## rhombohedral ScIn3S6 [R-3, rhombohedral]
HSE12s results
remark: doubtful: it includes the strain energy of another functional's geometry
total-energy difference E − E(ordered R3): -8.536 meV/atom